Task: estimate the r2SCAN+rVV10 on rev-vdW-DF2 geometries result for an ordered monolayer of the silanetriol C11H27NO3Si (O-H* + R-Si(OH)3 → O-Si(OH)2R* + H2O, R = 11-aminoundecyl) on α-SiO2(0001) (quartz) bearing 9.7 geminal Si-OH groups per nm² (remark: this kind of calculation missed its lab check; the silanes aren't cross-linked; at one density or more, includes a rearrangement of the surface).
Answer: preferred areal density based on per-molecule energy (3.25 versus 4.87) 4.87 molecules/nm²

Task: estimate the DFT (r2SCAN) result for Ag_Si at the (011) twin boundary of MnP-type NiSi (most stable site, one solute atom per 0.66 nm²).
Answer: shortest Ag-Ni distance from the solute 2.48 Å, shortest Ag-Si distance from the solute 2.64 Å, net atomic charge of the Ag solute (Bader) -0.07 e and volume of the Voronoi polyhedron around the Ag solute 14.4 Å3

Task: estimate the r2SCAN ΔSCF on r2SCAN+rVV10 geometries result for a C atom (bonded to O and 2 C) of intact adsorbed hexafluoroacetylacetone (enol) on pristine In0.5Ga0.5As(110) (coverage 0.69 per nm²) (remark: not checked against measurements; the alloy is an ordered stand-in; less sure, as electrons probably drifted into a level that the hole pulls down).
Answer: C 1s core-level shift (CLS) with respect to the C atom of the free Hhfac molecule that is bonded to O and 2 C and lies 1.23, 1.43 and 1.54 Å from its heavy neighbours -3.47 eV and final-state (screening) part of the C 1s shift (relative to C bonded to O and 2 C in gaseous Hhfac, 1.23, 1.43 and 1.54 Å from its heavy neighbours) -2.20 eV

Q: What does transition-state theory with Eckart tunneling on CCSD(T)//ωB97X-D3(BJ) give for the metathesis reaction HfCl4 + BBr3 → HfBrCl3 + BBr2Cl in the gas phase (remark: not checked against measurements; its basis overbinds saddles with such heavy atoms, so the barrier is probably too low)?
A: The log10 of the bimolecular rate constant in cm³/(molecule·s) at 100 °C (high-pressure limit) is -16.1, the log10 of the bimolecular rate constant in cm³/(molecule·s) at 200 °C (high-pressure limit) is -15.8, the log10 of the bimolecular rate constant in cm³/(molecule·s) at 300 °C (high-pressure limit) is -15.7 and the log10 of the bimolecular rate constant in cm³/(molecule·s) at 400 °C (high-pressure limit) is -15.5.